compound; symmetry; theory; result
monoclinic InTiVI6; C2, no. 5; r2SCAN+U+rVV10; "NN Ti–I separation 2.82 Å; NN V–I separation 2.85 Å; NN In–I separation 3.35 Å"
orthorhombic NaCoPO4 (sodium cobalt(II) phosphate); Pnma, no. 62; r2SCAN+U shifted to the HSE06 gap; "RI (long-wavelength limit) 1.69; high-frequency relative permittivity 2.86; index of refraction at 589 nm 1.71; static electronic birefringence 0.016; optical birefringence at 589 nm 0.018; Abbe number 56"
monoclinic La5O4(SeO3)2Br3; C2/m, no. 12; DFT-r2SCAN; "selenium electric field gradient (Vzz) -36.1 ×10²¹ V/m²; ηQ(Se) 0.11"
K2SrGeO4; I-4; r2SCAN shifted to the HSE06 gap; "direct-transition absorption onset at α = 1 × 10⁴ cm⁻¹ 5.29 eV; calculated onset–gap separation (E_onset − E_gap) 0.57 eV; direct-transition absorption onset at α = 10 × 10⁴ cm⁻¹ 5.85 eV; α_direct at λ = 589 nm 0.00 per μm; ideal solar cell efficiency for a 0.5 μm thick absorber with direct absorption only 0.0 %"